First-principles data

compound & space group & system & method & remark & migration barrier [eV] & activation energy of diffusion, formation plus migration (stoichiometric crystal at 300 °C) [eV] \\
\hline
Al2Y & Fd-3m & Al on Y's site paired with one Y vacancy & RPBE & the same calculation in r2SCAN missed its lab check on diffusion in compounds & 1.35 & 4.63 \\